| Crystal | Space group | System | Theory | Remark | Result |
|---|---|---|---|---|---|
| wurtzite-stannite CdCu2GeS4 | - | bromine incorporated on the sulfur sublattice (site 2 of 3), sublattice concentration 1/16 | MACE-MPA-0 (machine-learned potential) | - | substitutional energy 0.4 eV |
| RuPt6Pd | P4/mmm | Co substituting for Pd, 1 in 4 | r2SCAN | doubtful | total spin moment ms of the cell 2.995 Bohr magnetons |
| Ag3In5 | Pmm2, no. 25 | neutral missing indium atom (site 4 of 5), 32-atom simulation cell | PBEsol | - | D(E) averaged from about 0.4 eV below to about 0.4 eV above EF 0.384 states/eV per atom |
| ordered Pb5MgTe1.5Se3S1.5 | I4/mmm, no. 139 | - | LDA | doubtful: it includes the strain energy of another functional's geometry | ΔEf -0.5 eV/atom |
| ordered Ta0.5Nb0.5Ni3 | Cmmm, no. 65 | - | PBEsol | - | theoretical band-gap energy 0.0 eV |
| ordered Zr0.2Ti0.8Fe | P4/mmm, no. 123 | - | EAM (force field) | - | Hill-averaged shear modulus GH 54.16 GPa; E_Hill 143.9 GPa; elastic constant C11 178.9 GPa; elastic constant C12 122.9 GPa; elastic constant C13 123.2 GPa; elastic constant C33 162.4 GPa |
| CrMnRuAs | F-43m | (110) surface, 8.3 Å film | BEEF-vdW | doubtful: it includes the strain energy of another functional's geometry | E_surf 1.0 J m-2 |
| GaRu3Ti2 | P4/mmm, no. 123 | (110)-oriented surface, thickness t = 8.6 Å | optPBE-vdW | doubtful: it includes the strain energy of another functional's geometry | E_surf 2.3 J m-2 |
| BaHf2O6Pb | Amm2, no. 38 | zirconium incorporated on the hafnium sublattice, sublattice concentration 1/6 | r2SCAN+rVV10 | doubtful: it includes the strain energy of another functional's geometry | substitutional energy 0.3 eV |
| CrP2 | C2/m, no. 12 | (100)-oriented surface, thickness t = 10.6 Å | PBEsol | - | D(E) averaged from about 0.2 eV below to about 0.2 eV above EF 0.454 states/eV per atom |
| FGaS | Pnnm, no. 58 | phosphorus incorporated on the sulfur sublattice, sublattice concentration 1/8 | LDA | - | total spin moment ms of the cell 1 Bohr magnetons; largest single-site spin moment (m_max) 0.313 Bohr magnetons |
| In2NTi6 | Fm-3m, no. 225 | (111)-oriented surface, thickness t = 14.3 Å | PBEsol | - | work function Φ 4.5 eV |
| LiH2SeI | Pmma | neutral H interstitial, 40-atom cell | r2SCAN | - | total spin moment ms of the cell 1 Bohr magnetons; largest single-site spin moment (m_max) 0.259 Bohr magnetons |
| In3AlP3As | Cm | neutral In-on-P antisite (site 1 of 2), 32-atom cell, from the pure elements | r2SCAN | - | formation enthalpy 3.0 eV |
| GeO4Ti | I-4m2, no. 119 | (100)-oriented surface, thickness t = 9.3 Å | r2SCAN | - | EA 4.4 eV |
| MgFe6Ge4 | R-3m | (10-11) surface, 4.2 Å film | PBEsol | - | theoretical band-gap energy 0.0 eV |
| GaPtS | P21, no. 4 | (001)-oriented surface, thickness t = 8.4 Å | r2SCAN | doubtful | work function Φ 5.0 eV |
| BaIn4Ge2 | P42/mnm | Sn substituting for Ge, 1 in 8 | r2SCAN+SOC | doubtful: it includes the strain energy of another functional's geometry | substitutional energy -0.2 eV |
| BeTe8Zn7 | Amm2, no. 38 | gallium incorporated on the zinc sublattice (site 2 of 4), sublattice concentration 1/14 | r2SCAN | - | lattice parameter along the a axis 8.641 Å; unit-cell parameter b 8.588 Å; c 12.11 Å; doped-site bond distance d_avg, averaged over the 4 nearest neighbours 2.792 Å; per-atom volume change ΔV/V0 1.115 % |
| C4Ti2VW | R3m, no. 160 | (11-20)-oriented surface, thickness t = 7.5 Å | HSE12s | doubtful: it includes the strain energy of another functional's geometry | E_surf 3.4 J m-2 |
| Cl4F2Rb2V | C2/m, no. 12 | oxygen incorporated on the chlorine sublattice (site 1 of 2), sublattice concentration 1/16 | r2SCAN+D3(BJ)-ATM | - | total spin moment ms of the cell 3 Bohr magnetons; largest single-site spin moment (m_max) 0.799 Bohr magnetons |
| InMg2O6V | R3, no. 146 | neutral vanadium antisite on the indium site, 40-atom cell, μi = μi(pure element) | r2SCAN | - | formation enthalpy -2.6 eV |
| CdLu | - | slab cut parallel to the (110) plane, thickness ≈ 13 Å, Hg substituted for the outermost Cd | MS1 | - | work function Φ 3.7 eV |
| ordered Fe3Ga2Si1.5Ge2.5 | Amm2, no. 38 | - | LDA | - | D(E) averaged from about 0.4 eV below to about 0.4 eV above EF 0.443 states/eV per atom |